First-principles data

MACE-MPA-0+D3(BJ) (machine-learned potential) predicts that AgCoSeS (space group Cm) (remark: doubtful: the cell and its end members may not have kept one structure) has an alloy formation enthalpy from the R-3m parent compounds AgCoS2 and AgCoSe2 of 2.721 meV per atom.